DFT results

| Crystal | Space group | Case | Method | Theoretical smallest direct gap [eV] |
|---|---|---|---|---|
| ordered AlAs$_{0.25}$Sb$_{0.75}$ | No. 115 | -1% uniaxial deformation along [100] | HSE | 1.511 |